Calculated properties

La-doped HfO$_{2}$/SiO$_{2}$ gate stack on Si(001), O atom (bonded to 2 Si at 1.63 to 1.67 Å with an angle of 135°; 3.5 Å from the defect's centre; 0.9 Å into the amorphous SiO2 from the Si/SiO2 interface at the channel's lower face) at a Si dangling bond (backed by three Si) (charge 0; spin moment 1 μB; 0.7 Å into the Si from the Si/SiO2 interface at the channel's lower face) in a stack
functional: r2SCAN ΔSCF on HSE06 geometries
remark: atoms' shifts narrowly missed their lab check; one small model of the interface; the mean of any spin-split line
O 1s core-electron binding energy (CEBE) minus its mean inside the amorphous SiO$_{2}$ on the channel's top face without the defect: -0.89 eV

first Si-N cleavage intermediate (silicon nitride cluster model Si(OH)$_{3}$-NH$_{2}$, etching species OH⁻, aqueous), 3 further explicit waters, etchant at 1 mol/L, associative path; at this point: adduct
functional: B3LYP-D4/C-PCM
d(Si–N) for the bond to the leaving group: 1.760 Å

β-Ga$_{2}$O$_{3}$ (010) surface without adsorbates, surface O atom (bonded to 4 Ga; 1.6 Å below the adsorbate-free surface's top heavy atom) beside reacted EtSH (split into C2H5S (on Ga) and H (on O)), adsorption density 0.73 nm⁻²
functional: r2SCAN on r2SCAN+rVV10 geometries
remark: the surface is metastable, as it has a lower form; other products may be lower
initial-state Bader charge of O (no core hole): -1.30 e
Bader charge of O with the core hole (hole charge included): -0.82 e

gas-phase dissociative electron attachment e⁻ + IrCp(C4H6) → Ir(C4H6)⁻ + Cp, ligand: butadiene
functional: r2SCAN-D4//ωB97X-D3(BJ)
remark: not checked against measurements
0 K thermochemical threshold energy: 4.15 eV

Pca2₁ ZrO$_{2}$ with Lu on 3.12% and Ta on 3.12% of the cation sites, zero pressure, single Zr$_{30}$LuTaO$_{64}$ SQS realization, uniform (no nucleation or domain walls) switching via Pbcm with through-plane O displacement past the cations
functional: LDA
remark: the same calculation in r2SCAN+rVV10 missed its lab check; real films switch at far lower fields
intrinsic coercive field for forward switching, from the steepest slope of the energy path: 14.6 MV/cm
homogeneous-switching coercive field from the path's steepest slope, backward: 14.8 MV/cm

TiSi(210) surface reaction CH$_{3}$CH* → CH$_{2}$CH* + H* (Si-terminated slab, cell edges b < c < a)
functional: r2SCAN+rVV10//rev-vdW-DF2
remark: not checked against measurements
reaction energy with each species adsorbed separately: 0.44 eV

gallium phosphide (F-43m, No. 216), Ga-site Sc at the (111) ISF, in the q = 0 charge state
functional: r2SCAN (VASP)
remark: not checked against measurements
E$_{seg}$ at the site nearest the fault plane, negative for binding: -0.115 eV
change in the fault energy per 1% of sites (of the Ga sites, estimated for a dilute random solution): -2.2 mJ/m²

gaseous MoCl(NCMe), name: (acetonitrile)chloromolybdenum
functional: B2GP-PLYP-D3(BJ)//ωB97X-D3(BJ)
remark: not checked against measurements
anion VDE: 1.68 eV

CH$_{3}$Cl bound to the Si-terminated (210) face of HfSi (unit cell with b < c < a)
functional: detailed balance with unit sticking on RPBE//rev-vdW-DF2
remark: the same calculation in rev-vdW-DF2 missed its lab check on binding energies
log10 k$_{des}$ (s⁻¹) at 200 °C: 13.3
log10 k$_{des}$ (s⁻¹) at 300 °C: 13.5
log10 k$_{des}$ (s⁻¹) at 400 °C: 13.7

H at the coincidence boundary between Mo (110) and Ti (0001), Γ = 1/1.05 atoms/nm², 15:14 interface supercell, twisted by 0.4°, Ti lattice strained 1.4% and -0.6%
functional: RPBE
remark: the same calculation in r2SCAN missed its lab check; an idealized interface, with no sites tried inside the Ti; the partner has distorted; the host has moments that may be an artifact
Rice-Wang embrittlement energy per solute atom, signed negative for embrittlers and positive for cohesion enhancers, solute ending up on the Ti fracture surface: -0.50 eV

amorphous organosilicate dielectric (SiCOH) averaging 0.67 methyl groups per silicon atom (simulated as Si$_{27}$C$_{18}$O$_{45}$H$_{54}$), one NH3 molecule, deepest energy well in a single cell, centered 2.11 Å from the closest atom of the undisturbed matrix, with a closest H–H contact of 2.22 Å
functional: PBE0-D3(BJ) on r2SCAN+rVV10 geometries
remark: not checked against measurements; the glass is a bond-switching model
dissolution energy (referenced to the free gas, negative if favorable): -0.32 eV

bare Cu(111), reaction HfCp(NMe2)3 → Hf(C5H5)(NMe2)2* + NMe2* (HfCp(NMe2)3 = (cyclopentadienyl)tris(dimethylamido)hafnium) at a full inhibitor layer of 3-hexyne (bound by hexyne → C6H9* + ½ H2; 2.7 per nm²), less one molecule per cell,, 1.48 nm² cell, gas at 10 Pa
functional: transition-state theory on optB88-vdW//r2SCAN+rVV10
remark: not checked against measurements; an unconfirmed saddle; the inhibitors move aside, over an unknown barrier; the product can fall back, so it assumes a further step that takes 1 s; with estimated vibrations
base-10 logarithm of the per-site net rate in s⁻¹ at 150 °C, assuming no competing reactions: -26.4
base-10 logarithm of the per-site net rate in s⁻¹ at 250 °C, assuming no competing reactions: -24.7
base-10 logarithm of the per-site net rate in s⁻¹ at 350 °C, assuming no competing reactions: -23.5

amorphous SiO$_{2}$ surface with OH at an areal density of 4.1 nm⁻², surface O atom (bonded to Si, and to Zr of the adsorbate; 0.5 Å below the adsorbate-free surface's top heavy atom; one of 2 alike) beside the adsorbed product of the step O-H* + O-ZrCl3* → (O)2ZrCl2* + HCl (earlier: ZrCl4 binds at O-H and loses Cl as HCl), adsorption density 0.69 nm⁻²
functional: r2SCAN on r2SCAN+rVV10 geometries
remark: one small patch, and a learned potential made the glass; the surface is metastable, as it has a lower form; the product may have lower forms
initial-state Bader charge of O (no core hole): -1.42 e
Bader charge of O with the core hole (hole charge included): -0.82 e
max–min spread in initial-state O 1s chemical shifts among like atoms: 0.11 eV

a-In–Ga–Zn–O with cation ratio In:Ga:Zn = 2:2:1, O atom (bonded to 1 In and 2 Ga; 3.96 Å from the defect) at interstitial H (charge -1; as H on metal; nearest metals In at 1.7 Å, In at 3.1 Å, In at 3.2 Å, Ga at 3.4 Å and Ga at 3.5 Å)
functional: r²SCAN
remark: such values missed their lab check; a learned potential made the glass; usually not the lowest form at this charge; includes a lasting rearrangement of the glass; the sign means little, as η is near 1
¹⁷O quadrupole coupling C_Q (eQV_zz/h): -4.21 MHz
η (EFG): 0.90

Cu substituting for Co at the coincidence interface of Si-terminated CoSi2(111) with β-Si3N4(0001), one solute atom per 0.49 nm², matched at 4:1 surface cells, rotated by 0°, Si3N4 strained by -1.2% and -1.2%
functional: r²SCAN
remark: not checked against measurements; an idealized interface, with no sites tried inside the Si3N4; the fracture surfaces are metastable
energy to move a solute from a substitutional site in bulk CoSi$_{2}$ to the CoSi$_{2}$ fracture surface (negative if bound): -0.58 eV

aqueous conversion of [Ni(C2H4NO2)(H2O)4]⁺ (octahedral, triplet, ligand bound by 1 O on N and 1 carbonyl O, protonated at amide N) to [Ni(C2H4NO2)(H2O)3]⁺ (square pyramidal, triplet, ligand bound by 1 O on N and 1 carbonyl O, protonated at amide N), balanced by liquid water; ligand, in any protonation state: acetohydroxamate
functional: LC-ωPBE-D3(BJ)/SMD//B3LYP-D4 with no outer waters
remark: not checked against measurements; a structure keeps a stray imaginary mode
Gibbs energy change under standard-state conditions at 25 °C: 14.9 kJ/mol